Q: What does PBEsol on HSE06 geometries give for substitutional tellurium adjacent to a fluorine interstitial (Te_Si–Fᵢ) in Si (charge 0, spin 1/2, about C3v symmetry, nucleus: Si with 1 F at 1.72 Å, 3 Si at 2.36 Å and 1 Te at 2.90 Å, 4.5 Å from the atom with the most spin) (remark: the cell is far too small for this state; sensitive to the k-mesh; rough, as it's sensitive to the k-mesh; the isotropic part lacks core polarization)?
A: The isotropic ²⁹Si hyperfine coupling a is -32.1 MHz and the axial ²⁹Si hyperfine coupling b (A∥ = a + 2b) is 0.02 MHz.

Task: estimate the B3LYP-D4/C-PCM with no outer waters result for aqueous [Ti(C3H2O4)2(OH)2]²⁻ (octahedral, singlet, ligand bound by 4 carboxyl O; ligand, in any protonation state: malonate).
Answer: O-H bond length of the most positive H 0.969 Å, zero-point energy 352.1 kJ/mol and coordination number of Ti 6